Calculated properties

wet-chemical oxidation of the Ge-Ge bond in a Ge(GeH3)2(OH)-GeH3 cluster representing germanium by aqueous ClO⁻, one-step oxidation, [etchant] = 1 M, 3 extra explicit H2O; LC-ωPBE-D3(BJ)/SMD//B3LYP-D4 (remark: this method missed its lab check; the change with temperature is unreliable; only the oxidant's O transfer was searched, and its Cl transfer may be much faster; ωB97M-V's barriers for Ge and SiGe are far above those from measured etch rates); log10 of the Eyring rate per bond in s⁻¹ (80 °C, 1 mol/L of etchant) -5.6
gallium nitride, B-for-Ga substitution paired with a Sc-for-Ga substitution, Q = +1, S = 1/2, point group ~Cs; PBEsol on HSE06 geometries; net spin on all the B atoms 0.00 electrons; net spin on all the Ga atoms 0.00 electrons; net spin on all the N atoms 1.00 electrons; net spin on all the Sc atoms 0.00 electrons
gallium arsenide, Ti at an interstitial site, charge +1, spin 3/2, about Td symmetry, nucleus: Ga with 4 As at 2.45 to 2.46 Å, 4.71 Å from the atom with the most spin, mean of 12 alike; DFT-HSE06; net spin on the atom (in its Voronoi cell) 0.007 electrons; net s spin on the atom (in its PAW sphere) 0.001 electrons; net d spin on the atom (in its PAW sphere) 0.002 electrons
otherwise clean AlAs(110), reaction CH3* → CH2* + H* (decomposition of an adsorbed fragment; the group's H moves to a surface Al atom that is two bonds from its site, and its C atom bonds to a surface As atom that is bonded to its site) at two bonded surface atoms (Al-CH3 and As-H), 1.36 nm² cell; HSE06-D3(BJ)//r²SCAN+rVV10 (remark: its k-points omit Γ, so the gap may be too wide); calculated gap of the thin slab with its surface states (before the step) 2.26 eV; highest occupied level of the slab (before the step, relative to vacuum) -5.90 eV; lowest unoccupied level of the slab (before the step, relative to vacuum) -3.65 eV; calculated gap of the thin slab with its surface states (at the transition state) 1.19 eV; calculated gap of the thin slab with its surface states (with the products adsorbed) 2.38 eV
Al3O3N (amorphous), reaction Al-O + HCl → Al-Cl + H-O of one molecule with one Al-O bond, attack on Al bonded to 4 O and 1 N, at one 1.81 Å bond chosen for a low-energy TS, the leaving O linking 3 Al with angles of 102° and 130° to that bond; r²SCAN+rVV10 (remark: a learned potential made the glass; other bonds change too; the molecule falls apart with no barrier; the attacked bond doesn't fully break); zero-point correction to the reaction energy (from the free gas and the empty glass) 0.17 eV
rhodium metal in Fm-3m, (111) cleavage with Y replacing Rh atoms at the fracture plane, 1 Y per 4 primitive in-plane unit cells (planar density 4.0 × 10¹⁴ cm⁻²), electrically neutral cell, cleaved between layers initially 2.19 Å apart, Y on the relaxed fracture surface; DFT-r2SCAN (remark: r2SCAN probably overstates the clean faces' magnetism); work function (of the face with Y) 3.4 eV
amorphous In-Zn oxide (In:Zn = 1:2), O atom (bonded to 1 In and 3 Zn; 2.25 Å from the defect) at interstitial H (charge +1; as a hydroxyl; nearest metals Zn at 2.5 Å, Zn at 2.6 Å, Zn at 2.6 Å, Zn at 2.7 Å and Zn at 2.9 Å); HSE06 on r²SCAN geometries (remark: such values missed their lab check; a learned potential made the glass; the sign means little, as η is near 1); quadrupole coupling C_Q of ¹⁷O 2.29 MHz
reaction SiH3SiH2* → SiH3* + SiH2* on Ni-terminated δ-Ni2Si(100) (axes b < a < c) precovered with 13.4 Si per nm², 1.05 nm² of surface per periodic cell; r²SCAN+rVV10//rev-vdW-DF2 (remark: the same calculation in rev-vdW-DF2 missed its lab check on clean surfaces' barriers; the surface itself rearranges; the clean surface was searched harder than the layer; the clean surface's value is doubtful); energy of the transition state less that on the clean surface, both relative to the gas 2.98 eV
polar o-phase Hf0.5Zr0.5O2 (Pca2_1) doped with Sr on 3.12% of cation sites, with 1.56% of the O sites vacant for charge compensation and a further 1.56% vacant uncompensated, zero pressure, one Zr16Hf15SrO62 SQS; DFT-PBEsol (remark: not checked against measurements); Hill bulk modulus 205 GPa; Hill shear modulus 98 GPa
hydroxylated monoclinic ZrO2(-111), with 4.5 bridging OH per nm², surface O atom (bonded to 3 Zr, and to P of the adsorbate; 0.6 Å below the adsorbate-free surface's top heavy atom) beside reacted PCl3 (split into ClP (on O) and 2 × Cl (on Zr)), coverage 0.75 per nm²; HSE06 ΔSCF on r²SCAN+rVV10 geometries (remark: its lab check passed, but had no case like this; other products may be lower); core-level O 1s binding energy (from the vacuum level of the adsorbate-free surface, calibrated to one measured line) 536.47 eV; core-level O 1s binding-energy shift (relative to the substrate's own line) 1.84 eV
Si(OCH2)(OCH3)3···HF product complex formed by gas-phase abstraction from Si(OCH3)4 by atomic fluorine, spin-1/2 state; PBE0-D3(BJ)//ωB97X-D3(BJ) (remark: not checked against measurements); enthalpy at 298 K relative to the separated reactants -195.3 kJ/mol
β-silicon nitride in P63/m, C-for-Si substitution paired with a vacant N site, on N bonded to 3 Si at 1.73 Å on average, magnetization 1 μB per cell at charge +2 and 0 μB per cell at charge +1; HISS + one-dimensional multiphonon theory with HSE06 coupling (remark: one charge is never the lowest (negative U); such values missed their lab check badly, and real capture can be far faster); direct multiphonon capture cross-section at 300 K (hole capture at charge +1) 1e-20 cm²
amorphous Ga-Zn-O with Ga:Zn = 5:1, O atom (bonded to 3 Ga; 2.55 Å from the defect) at an O vacancy holding two H (charge 0; as two H on metals; the missing O was bonded to 3 Ga; nearest metals Ga at 1.7 Å, Ga at 1.9 Å, Ga at 2.3 Å, Ga at 3.3 Å and Ga at 3.4 Å); HSE06 on r²SCAN geometries (remark: such values missed their lab check; a learned potential made the glass); quadrupole coupling C_Q of ¹⁷O 4.67 MHz
MoO2_ads → MoO_ads + O_ads on silicon-terminated Mo5Si3(110); r²SCAN+rVV10//rev-vdW-DF2 (remark: the same calculation in rev-vdW-DF2 missed its lab check; the saddle has no imaginary mode on a rigid slab); activation barrier from the adsorbed reactant 0.36 eV
bare Ag(111) surface, ordered monolayer of the carboxylic acid C12H25NO2 (R-COOH → RCOO* + ½ H2, R = 11-aminoundecyl); rev-vdW-DF2 (remark: not checked against measurements; a small difference, which magnifies errors); reaction energy per added molecule (on going from 3.97 to 4.63 per nm², negative if favourable) -0.8 eV; reaction energy per added molecule (on going from 4.63 to 5.56 per nm², negative if favourable) -1.8 eV
4H-SiC(1-100)/SiO2 interface structure, Si atom (bonded to 1 O at 1.76 Å and 3 C at 1.81 Å; 0.0 Å from the defect's centre; 0.6 Å into the 4H-SiC from the interface) at a Si dangling bond (backed by three C) (charge +1; 0.6 Å into the 4H-SiC from the interface) in a stack; HSE06 ΔSCF (remark: atoms' shifts narrowly missed their lab check; one small model of the interface; the frozen core made Si's shifts 12% too large in test molecules); core-level Si 2p binding-energy shift (relative to the mean line inside the 4H-SiC without the defect) 1.71 eV
Al_5 on hydroxylated m-HfO2(-111) (2.3 terminal and 2.3 bridging OH groups per nm²), most favorable adsorption geometry found, cluster unreacted with the surface; rev-vdW-DF2 (remark: the same calculation in r2SCAN+rVV10 missed its lab check; rests on an intact structure that is metastable against reacting with the surface); energy to split into adsorbed clusters of 3 and 2 atoms 1.27 eV
hydroxylated α-Al2O3(0001), with 15.3 bridging OH per nm², reaction O-H* + Ge(NMe2)4 → O-Ge(NMe2)3* + HNMe2 (first ligand exchange), calculated in a cell of 1.37 square nanometers; r²SCAN+rVV10; highest occupied level of the slab (before the step, relative to vacuum) -5.56 eV; lowest unoccupied level of the slab (before the step, relative to vacuum) -0.60 eV; highest occupied level of the slab (after the step, with any gaseous product gone, relative to vacuum) -4.64 eV; lowest unoccupied level of the slab (after the step, with any gaseous product gone, relative to vacuum) -0.62 eV
GaAs (F-43m) with F on 6.25% of the As sites (1.4×10²¹ cm⁻³), neutral dopants in a periodic supercell, undoped r2SCAN lattice parameters, C2v site symmetry, without SOC; HSE06 on r²SCAN geometries (remark: not checked against measurements; the host is distorted throughout the cell); shift of the valence band edge on doping (aligned at the host's cores) -0.177 eV; spectral weight kept by the valence band edge 75 %; share of the valence band edge on F 0.6 %; shift of the conduction band edge on doping (aligned at the host's cores) 0.178 eV; spectral weight kept by the conduction band edge 57 %; share of the conduction band edge on F 0.2 %
elementary step Al(N(CH3)2)(C5H5)* -> Al(N(CH3)2)* + C5H5* over Al-terminated Ni2Al3(10-11); rev-vdW-DF2; Al-C distance in the transition state (breaking bond) 2.48 Å; magnitude of the transition state's imaginary frequency (rigid slab) 41 cm-1; net Bader charge on the adsorbate in the transition state -1.10 e; zero-point correction to the forward barrier 0.01 eV
wurtzite AlN in P63mc, C on N's site next to Zr on Al's site, charge 0, atom: C with 3 Al at 1.92 Å and 1 Zr at 2.04 Å, part of the defect; DFT-r2SCAN; Bader charge of C (ground state) -2.60 e
reaction HCl* → Cl* + H* on Si-terminated PtSi(011) (axes b < a < c) precovered with 6.3 Cl per nm², 1.58 nm² of surface per periodic cell; RPBE//rev-vdW-DF2 (remark: not checked against measurements; the layer rearranges into a higher form than its reference, and a lower one may exist; the surface itself rearranges); reaction energy (each species adsorbed separately) 0.52 eV
the gas-phase protolysis SiCl3OCH3 + CH3OH → SiCl2(OCH3)2 + HCl; ωB97X-D3(BJ); Si-O distance (new bond in the first product) 1.61 Å; Si-O Mayer bond order (new bond in the first product) 1.29; Hirshfeld charge on the Si in the first product 0.46 e; H-Cl distance (new bond in the second product) 1.28 Å; H-Cl Mayer bond order (new bond in the second product) 0.99
cubic Sc2O3 in Ia-3, N on O's site, charge -1, C1 symmetry, atom: the defect's N, with 4 Sc as neighbours; DFT-r2SCAN; on-site force constant (stiffest axis, with all other atoms held) 22.4 eV/Å²; on-site force constant (middle axis, with all other atoms held) 14.1 eV/Å²; on-site force constant (softest axis, with all other atoms held) 13.3 eV/Å²
bromellite (beryllium oxide), F-for-O substitution, total magnetic moment 1 μB for q = 0 and 0 μB for q = -1; HISS (remark: one charge is never the lowest (negative U)); mass-weighted displacement ΔQ between the charge states (0/-1) 3.18 amu^½ Å; largest displacement of an atom between the charge states (0/-1) 0.54 Å
near-interface Al-O bond in amorphous Al2O3/SnO(001), 0.4 Å into the amorphous Al2O3 from interface 1, total charge 0, reaction: Al-O + H2O → Al-OH + H-O; RPBE (remark: one path at one site in one model; may include a change elsewhere in the stack; not checked against measurements); forward barrier 0.33 eV; reverse barrier 0.35 eV; reaction energy (final less initial state) -0.01 eV
hydroxylated (0001) surface of hexagonal La2O3 with 10.0 OH groups per nm², surface O atom (bonded to 3 La, and to Si of the adsorbate; 0.1 Å below the adsorbate-free surface's top heavy atom) beside reacted SiH2I2 (split into H2ISi (on O) and I (on La)), θ = 0.83 nm⁻²; HSE06 ΔSCF on r²SCAN+rVV10 geometries (remark: its lab check passed, but had no case like this; one of several forms of this termination; the surface is metastable, as it has a lower form; the substrate's O line converged slowly; other products may be lower; a little less sure, as it converged slowly); core-level O 1s binding-energy shift (relative to the substrate's own line) 1.85 eV
gas-phase reaction Ru(acac)2(CO) + SiH3NHSiH3 → RuH(N(SiH3)2)(acac)2(CO), second reactant: a molecular model of an imide bridge; surface modeled: silicon nitride; acac: acetylacetonate; r²SCAN-D4//ωB97X-D3(BJ) (remark: not checked against measurements); activation enthalpy at 298 K (from separated reactants, singlet path) 80.0 kJ/mol
amorphous In-Ga-O with In:Ga = 3:1, O atom (bonded to 3 In; 3.75 Å from the defect) at an O vacancy (charge +2; the missing O was bonded to 3 In and 1 Ga; nearest metals Ga at 2.0 Å, In at 2.3 Å, In at 2.7 Å, In at 2.8 Å and In at 3.1 Å); HSE06 on r²SCAN geometries (remark: such values missed their lab check; a learned potential made the glass); quadrupole coupling C_Q of ¹⁷O 4.53 MHz
gaseous GeMe(OMe), name: methoxo(methyl)germanium; binary-encounter-Bethe (BEB) theory on G0W0 levels//ωB97X-D3(BJ) (remark: this method missed its lab check); peak total electron-impact ionization cross section 11.9 Å²
Si-B bond cleavage of the [SiF3-BH3]⁻ cluster (model of Si:B) by OH⁻ (aq), 1 M etchant, 3 more waters treated explicitly, associative channel; ωB97M-V/C-PCM//B3LYP-D4 (remark: this method missed its lab check; continuum solvation is poor at so high a charge); Gibbs energy barrier at 25 °C (largest rise from the reactants or any minimum reached first) 121.3 kJ/mol; log10 of the Eyring rate per bond in s⁻¹ (25 °C, 1 mol/L of etchant) -8.5
the gas-phase abstraction IrCl(CO)3 + CH3 → Ir(CO)3 + CH3Cl; ωB97X-D3(BJ); Hirshfeld charge on the Ir in the first product -0.07 e; C-Cl distance (new bond in the second product) 1.77 Å; C-Cl Mayer bond order (new bond in the second product) 0.97; Hirshfeld charge on the C in the second product -0.08 e